Calculated properties

Compound, Symmetry, System, Functional, Remark, Result, measured
CsGeSbCl6, P312, -, GGA-PBEsol, -, lowest zone-centre optic mode frequency (negative when imaginary) -77.90 cm⁻¹; ⟨ε∞⟩ 3.397; static refractive index n(0) averaged over directions 1.843; signed birefringence (nε − nω) -0.242, -
CrRu2Rh6, C2/m, -, GGA-PBEsol, -, lowest zone-centre optic mode frequency (negative when imaginary) 123.8 cm⁻¹, -
Sc2Rh4CdAl, P4/mmm, -, HSE, -, lowest zone-centre optic mode frequency (negative when imaginary) 115.6 cm⁻¹, -
Ga4AlInN6, Cmmm, +1.6% uniaxial strain along [001], GGA-PBEsol, -, lowest zone-centre optic mode frequency (negative when imaginary) -86.27 cm⁻¹, -
C10H16N2O2, P-1, 0.5 GPa, rVV10, doubtful: the cell isn't fully relaxed, lowest zone-centre optic mode frequency (negative when imaginary) 76.25 cm⁻¹, -
C28H18N2O2, P21/c, 4.5 GPa, rVV10, -, lowest zone-centre optic mode frequency (negative when imaginary) 25.86 cm⁻¹, -
Ir3AgCu2Al2, Pmmm, -, MACE-MPA-0 (machine-learned potential), -, lowest zone-centre optic mode frequency (negative when imaginary) 73.24 cm⁻¹, -
tetragonal TlSe, -, -, r²SCAN, -, lowest zone-centre optic mode frequency (negative when imaginary) 11.89 cm⁻¹, -
K4Sn4As2BiSb, I4mm, -, GGA-PBEsol, -, lowest zone-centre optic mode frequency (negative when imaginary) -39.77 cm⁻¹, -
MnCuCoAl, F-43m, -, HSE12s, -, lowest zone-centre optic mode frequency (negative when imaginary) 169.9 cm⁻¹, -
MgCoGa, P4/nmm, -, PET-OMat-S (machine-learned potential), -, lowest zone-centre optic mode frequency (negative when imaginary) 122.2 cm⁻¹, -
TaCu3, P-6m2, -, PET-OMat-S (machine-learned potential), -, lowest zone-centre optic mode frequency (negative when imaginary) 68.07 cm⁻¹, -
NaNCO, R3m, -, GGA-PBEsol, -, lowest zone-centre optic mode frequency (negative when imaginary) 117.3 cm⁻¹; ⟨ε∞⟩ 2.202; static refractive index n(0) averaged over directions 1.484; signed birefringence (nε − nω) 0.262, "refractive index = 1.627 (F5_1 type, at 589 nm, along c)"
Hg4S2SeTe, I-42m, -, Stillinger-Weber (force field), -, lowest zone-centre optic mode frequency (negative when imaginary) 65.11 cm⁻¹, -
V2Au2Al3Ga, Fmmm, -, PET-MAD-S 1.6 (machine-learned potential), -, lowest zone-centre optic mode frequency (negative when imaginary) 70.71 cm⁻¹, -
CoNi2Ge4, R-3m, -, PET-OMat-S (machine-learned potential), -, lowest zone-centre optic mode frequency (negative when imaginary) 99.67 cm⁻¹, -